Computed values

The initial uptake of MoCl5 after the inhibitor pyrrole (100 Pa; a full layer wherever it stays) on clean Mo(110) compared with amorphous SiO2 with an OH density of 4.1 nm⁻² (precursor at 10 Pa) was studied in transition-state theory on optB88-vdW//r²SCAN+rVV10 (no better than guessing on published processes) (remark: r2SCAN+rVV10 missed its lab check on sticking probabilities; first steps on ideal surfaces, not a film's selectivity; one patch of a glass that a learned potential made; the slab has a lower form; this approach missed its lab check on selectivity; uptake on Mo(110) is rough; uptake on SiO2 is rough), where its lg of the substrate-to-substrate uptake rate ratio, Mo(110) divided by SiO2, T = 250 °C equals 0.0.